tetragonal MoLaN2 (P4/mmm)
functional: hybrid DFT (HSE06)
density of states within about 0.2 eV of the Fermi level: 0.273 states/eV per atom
mean Fermi velocity: 8.056 10⁵ m/s

tetragonal Au4ZrMg2Ge (P4/mmm), keeping the Mg2ZrRh4Ge lattice
functional: hybrid DFT (HSE06)
density of states within about 0.2 eV of the Fermi level: 0.327 states/eV per atom

orthorhombic PbTi3 (Cmcm)
functional: optB86b-vdW
density of states within about 0.2 eV of the Fermi level: 1.050 states/eV per atom

La2Rh (R-3m), -0.8% biaxial strain in the (0001) plane
functional: DFT-PBEsol
remark: doubtful: it relaxed to a cell whose proportions differ from the given one's by over 8%
density of states within about 0.2 eV of the Fermi level: 1.068 states/eV per atom
mean Fermi velocity: 3.689 10⁵ m/s
energy relative to the unstrained cell: 0.547 meV/atom
mean in-plane stress, positive in tension: -0.329 GPa

orthorhombic Al4IrTi (Cmmm)
functional: HISS+SOC
density of states within about 0.2 eV of the Fermi level: 0.206 states/eV per atom

orthorhombic Si2GeSn (Pmm2)
functional: DFT-PBEsol
density of states within about 0.2 eV of the Fermi level: 0.121 states/eV per atom

tetragonal La2AsTe (P4/mmm), keeping the La2AsSe lattice
functional: AM05
density of states within about 0.2 eV of the Fermi level: 0.394 states/eV per atom
mean Fermi velocity: 6.655 10⁵ m/s

orthorhombic NbTiN2 (Pmma)
functional: MS-B86bl
density of states within about 0.2 eV of the Fermi level: 0.468 states/eV per atom

NiAs-type NbS (P6_3/mmc), +3% biaxial strain in (10-10), no Poisson relaxation
functional: vdW-DF3-opt1
density of states within about 0.2 eV of the Fermi level: 0.738 states/eV per atom
mean Fermi velocity: 4.813 10⁵ m/s
energy relative to the unstrained cell: 35.48 meV/atom
mean in-plane stress, positive in tension: 11.68 GPa

rhombohedral In3Al2P2Bi3 (R3m)
functional: DFT (r2SCAN)
density of states within about 0.2 eV of the Fermi level: 0.067 states/eV per atom

rhombohedral AuPd2RhMg4 (R-3m), ε_[0001] = +1%, uniaxial
functional: HISS+SOC
density of states within about 0.2 eV of the Fermi level: 0.348 states/eV per atom
energy relative to the unstrained cell: 0.791 meV/atom
uniaxial stress, positive in tension: 1.603 GPa

tetragonal AuIrTi4 (P4/mmm), keeping the Ti4IrCu lattice
functional: r2SCAN+SOC
density of states within about 0.2 eV of the Fermi level: 0.448 states/eV per atom

TaMo8 (I4/mmm), at 3 GPa
functional: LAK
density of states within about 0.2 eV of the Fermi level: 0.460 states/eV per atom

trigonal PbInS3 (P-31m)
functional: rVV10
density of states within about 0.2 eV of the Fermi level: 0.085 states/eV per atom
shear modulus (Hill average): 10.41 GPa
Young's modulus (Hill average): 27.75 GPa
elastic constant C11: 67.81 GPa
elastic constant C12: 26.69 GPa
elastic constant C13: 14.26 GPa

hexagonal ZnHf2N (P6_3/mmc), under 4.5 GPa pressure
functional: SCAN+rVV10
density of states within about 0.2 eV of the Fermi level: 0.375 states/eV per atom

orthorhombic ZnPd3 (Pmmm)
functional: r2SCAN+SOC
remark: doubtful: the average over energy may be far from the value at the Fermi level itself, and can even change the other way
density of states within about 0.2 eV of the Fermi level: 0.860 states/eV per atom